Simulation summary

formula, symmetry, case, theory, remark, result
the gas-phase reaction Al(CH3CH(CH3)O)(CH3)2 + cyclo[OSiH2OSiH2OSiH2OSiH2] → Al(OSiH2OSiH2OSiH2OSiH2CH3)(CH3CH(CH3)O)(CH3), -, second reactant: a molecular model of a siloxane ring of four Si; surface modeled: silica, ωB97M-V//ωB97X-D3(BJ), -, Eckart tunneling factor at the highest transition state (100 °C) 1; Eckart tunneling factor at the highest transition state (200 °C) 1; Eckart tunneling factor at the highest transition state (300 °C) 1; Eckart tunneling factor at the highest transition state (400 °C) 1
gas-phase reaction BiF2 → BiF + F, -, -, ωB97M(2)//PBE0-D3(BJ), not checked against measurements; spin-orbit coupling is treated only roughly, bond dissociation enthalpy at 298 K 363.3 kJ/mol
"hydroxylated m-ZrO2(-111), bridging OH coverage 4.5 nm⁻²", -, "bis(ethylcyclopentadienyl)ruthenium adsorbed on a full inhibitor layer of aniline (bound by aniline + OH* → C6H6N* + H2O; 2.3 per nm²), less one molecule per cell,, 10 Pa gas pressure, 1.33 nm² cell", transition-state theory on ωB97M-V//r²SCAN+rVV10, not checked against measurements; with estimated vibrations, "log10 of the equilibrium fractional coverage by the intact molecule, ignoring reactions (250 °C) -2.0"
cobalt disilicide, Fm-3m, "fluorite-type structure, in uniaxial strain normal to (110), lateral lattice held", r²SCAN, -, stiffness of the softest long-wavelength acoustic wave (at 12% tensile strain) 16.8 GPa
complex of one oxygen vacancy and 2 hydrogen atoms near the a-SiO2/a-InGaZnO4 interface, -, distance from interface 1 into the amorphous InGaZnO4: 6.4 Å, HSE06, one site in one model; a nearby site is lower; a lower state of another sort isn't counted; a lower structure may be missing; the passivant doesn't stay bonded at the defect; includes a wider rearrangement of the stack; an unsure charge correction; its depth differs with its charge; not checked against measurements, binding energy (positive if bound) relative to 2 free H atoms (Fermi level at the VBM of amorphous InGaZnO4) 11.29 eV; binding energy (positive if bound) relative to 2 free H atoms (Fermi level at mid-gap of amorphous InGaZnO4) 8.67 eV; binding energy (positive if bound) relative to 2 free H atoms (Fermi level at the CBM of amorphous InGaZnO4) 6.05 eV
one H2O molecule on free-standing monolayer h-BN with a triangular nine-atom hole (six B and three N) whose 9 rim atoms each carry one H, -, at the transition state for permeation, r²SCAN+rVV10, "the top lies outside the opening, and another way may avoid it; within the noise", harmonic wavenumber of the guest with the sheet held still (7th highest mode) 59 cm-1; harmonic wavenumber of the guest with the sheet held still (8th highest mode) 41 cm-1
bixbyite In2O3, Ia-3, "vacancy of O next to interstitial H, net spin 1 μB at charge +2 and 0 μB at charge +1, in a metastable form at charge +1", DD-r²SCAN, one charge is never the lowest (negative U); the pair isn't bound at some charges; the host also self-traps holes; such values missed their lab check, vertical emission energy if radiative (hole capture at charge +1) 2.31 eV
water attack facilitated by H2SO4(aq) on the SiN_x model cluster Si(NHSiH3)2F-NHSiH3 with rupture of the Si–N bond, -, "1 M pre-complexed etchant, +3 explicit H2O, associative route", ωB97M-V/SMD//B3LYP-D4, this method missed its lab check, "Gibbs energy of the reactant complex relative to the separated reactants (25 °C) 32.8 kJ/mol; Gibbs energy of the first intermediate relative to the separated reactants (adduct, 25 °C) 4.2 kJ/mol; Gibbs energy of the second transition state relative to the separated reactants (H transfer, 25 °C) 19.3 kJ/mol; Gibbs energy of the second intermediate relative to the separated reactants (adduct, 25 °C) 9.4 kJ/mol; Gibbs energy of the third transition state relative to the separated reactants (Si-O forms, 25 °C) 29.3 kJ/mol; Gibbs energy of the third intermediate relative to the separated reactants (adduct, 25 °C) -7.0 kJ/mol"
"aqueous conversion of [Cu(C4H13N3)(H2O)]⁺ (roughly tetrahedral, singlet, ligand bound by 3 amine N) to [Cu(C4H13N3)]⁺ (T-shaped, singlet, ligand bound by 3 amine N)", -, "balanced by liquid water; ligand, in any protonation state: diethylenetriamine", PBE0-D3(BJ)/SMD//B3LYP-D4 with no outer waters, not checked against measurements, standard Gibbs energy change at 25 °C -9.5 kJ/mol
reaction Ta(N(CH3)2)5(g) + 2 SiH3N(CH3)2(g) → TaSi2(s) + 2 CH3NCH2(g) + 5 HCN(g) + 13/2 H2(g) + 5 CH4(g), -, -, ωB97M(2) with measured sublimation enthalpies and rev-vdW-DF2's formation energy of the solid, the same calculation in ωB97M-V missed its lab check, reaction enthalpy at 298 K 6.53 eV
4H-SiC(11-20) surface covered with H atoms, -, "neutral Sn atom on Si's site, computational cell spanning 1.07 nm^2", HSE06-D3(BJ)//r²SCAN+rVV10, r2SCAN+rVV10 missed its lab check, segregation energy from the fifth atomic layer to the top atomic layer (negative if favourable) -0.70 eV; segregation energy from the fifth atomic layer to the second atomic layer (negative if favourable) -0.19 eV; segregation energy from the fifth atomic layer to the third atomic layer (negative if favourable) -0.05 eV; segregation energy from the fifth atomic layer to the fourth atomic layer (negative if favourable) -0.01 eV
TiB, Pnma, -, PBEsol, not checked against measurements, ballistic conductance per area (across the (111) plane) 0.864 ×10¹⁵ S/m²; ballistic conductance per area (mean over all planes) 0.727 ×10¹⁵ S/m²
the reaction CH2CCH2* → CH2CCH* + H* on Ru(10-11), -, -, harmonic transition-state theory on rev-vdW-DF2, this method missed its lab check on barriers, "log10 of the forward rate constant in s⁻¹ (200 °C) 11.3; log10 of the forward rate constant in s⁻¹ (300 °C) 11.7; log10 of the forward rate constant in s⁻¹ (400 °C) 11.9; log10 of the backward rate constant in s⁻¹ (300 °C, per site at unit coverages) 6.4; log10 of the reaction probability per collision from the gas (300 °C) 0.0"
Al on the Sc site at the coincidence interface between Al3Sc(111) and N-terminated TaN(0001) in the WC structure, -, "Γ = 1/0.87 nm⁻² (antisite atoms), 1:4 surface-cell registry, azimuthal rotation 0°, TaN strained -1.6% and -1.6%", PBEsol, "the same calculation in r2SCAN missed its lab check; an idealized interface, with no sites tried inside the TaN; the conductor would break within itself first; the fracture surfaces are metastable", Rice-Wang change in the work of separation per antisite atom (negative if embrittling) (antisite atom on the Al3Sc fracture surface) 0.06 eV
cobalt monosilicide, P2_13, "self-supporting film (orientation (100), thickness 2.41 nm), 44 atomic layers, both surfaces Co/Si-terminated and cut 0.87 Å above the next Co/Si plane, T = 300 K, transport along the lower-conductivity in-plane <100> direction", PBEsol + non-self-consistent spin-orbit coupling on rescaled r²SCAN geometries, not checked against measurements; functionals differ widely on its moments, ballistic conductance per width 5.42 G₀/nm; ballistic conductance per cross-sectional area 0.174 ×10¹⁵ S/m²; ratio to the bulk's ballistic conductance per area 2.34; ratio to the bulk's conductivity (at the same constant relaxation time) 1.94
H2S on bare Ge(111)-(2×2) featuring adatoms and rest atoms, -, "coverage 0.60 per nm², reacted: split into SH (on Ge) and H (on Ge), 1 S-H bond opened", HSE06-D3//r²SCAN+rVV10, the same calculation in r2SCAN+rVV10 missed its lab check; other products may be lower, reactive adsorption energy from the gas (negative if exothermic) -1.93 eV
"initially bare cubic TaN(100), after replacing 1.3 N per nm² by O", -, "reaction N(surface) + H2O(g) + 1/2 H2(g) → O(surface) + NH3(g), in-plane supercell area: 0.77 nm2", RPBE//r²SCAN+rVV10, "not checked against measurements; a rebuilt layer, which a real surface needn't reach; r2SCAN+rVV10's magnetism here may be an artefact; the starting surface has a lower form", mean reaction energy (from zero up to this coverage) -1.51 eV
Hf2Si2O5N2 with an amorphous structure, -, "reaction Hf-O + H2O → Hf-OH + H-O of one molecule with one Hf-O bond, scission of one 1.96 Å bond chosen for its low-energy product, with 6 O around the attacked hafnium and 2 Hf subtending 147° at the leaving oxygen", r²SCAN+rVV10, not checked against measurements; a learned potential made the glass; other bonds change too; the search is unsure in glasses with a metal, energy of the molecule beside the bond before it reacts (relative to the free gas and the empty glass) -1.84 eV
In-Zn-O in the amorphous phase (In:Zn at. ratio 1:3), -, "O atom (bonded to 2 In and 2 Zn; 3.14 Å from the defect) at an O vacancy holding one H (charge -1; as H on metal; the missing O was bonded to 1 In and 3 Zn; nearest metals Zn at 1.9 Å, Zn at 2.0 Å, Zn at 2.1 Å, In at 2.1 Å and Zn at 3.0 Å)", r²SCAN, "such values missed their lab check; a learned potential made the glass; it may ionize in a larger cell; metals trap two of the electrons, and in HSE06 such forms are almost never as stable as charge +1; the sign means little, as η is near 1", quadrupole coupling C_Q of ¹⁷O 3.59 MHz; field-gradient asymmetry η 0.98
gaseous chlorosilane (SiH3Cl), -, "Si atom (bonded to 3 H and Cl), isolated molecule", r²SCAN ΔSCF on r²SCAN+rVV10 geometries, -, "core-level Si 2p3/2 binding energy (from the vacuum level, calibrated to one measured line) 108.05 eV; core-level Si 2p3/2 binding-energy shift (relative to Si bonded to 4 H in gaseous SiH4) 0.95 eV; initial-state part of the Si 2p3/2 shift (relative to Si bonded to 4 H in gaseous SiH4) 1.11 eV; final-state (screening) part of the Si 2p3/2 shift (relative to Si bonded to 4 H in gaseous SiH4) -0.16 eV"
molybdenum, Im-3m, "step edge parallel to [01-1] (vicinal tilt toward (111)) between (211) terraces, unreconstructed, monatomic step, from vicinal (855), terrace width 11.7 Å", r²SCAN+rVV10 on rescaled PBEsol geometries, "rough, as it depends on the slab's thickness; such dipoles came out smaller than the few measured ones", step dipole moment per period (positive if it lowers the work function) 0.113 D
α-cristobalite SiO2(101) with 4.9 Q3 silanols (single Si-OH) per nm², -, "reaction O-TaCl4* + GeH4 → O-TaHCl3* + GeH3Cl (ligand swap with a co-reactant; following O-H* + TaCl5 → O-TaCl4* + HCl; the grafted Ta is bonded to one O and one OH of the surface), 1.63 nm² simulation cell", transition-state theory on rev-vdW-DF2//r²SCAN+rVV10, not checked against measurements; the products lie above the transition state, "log10 of the rate constant of crossing the barrier in s⁻¹ (from the adsorbed state, 300 °C) 2.4; log10 of the rate constant of crossing the barrier in s⁻¹ (from the adsorbed state, 400 °C) 3.8"
amorphous In-Ga-Zn-O (In:Ga:Zn = 2:1:1), -, "In atom (bonded to 4 O and 1 H; to 6 O without the defect; 1.82 Å from the defect) at an O vacancy holding one H (charge -1; as H on metal; the missing O was bonded to 3 In and 1 Zn; nearest metals Ga at 1.6 Å, In at 1.7 Å, In at 2.4 Å, Zn at 3.0 Å and In at 3.6 Å)", HSE06 on r²SCAN geometries, "such values missed their lab check, which had only other elements; a learned potential made the glass; metals trap two of the electrons, and in HSE06 such forms are almost never as stable as charge +1", quadrupole coupling C_Q of ¹¹⁵In -149 MHz
gaseous Ta(OMe), -, name: methoxotantalum, r²SCAN-D4//ωB97X-D3(BJ), not checked against measurements, vertical ionization energy 6.29 eV; vertical electron affinity 0.42 eV; adiabatic electron affinity 0.54 eV; anion vertical detachment energy 0.58 eV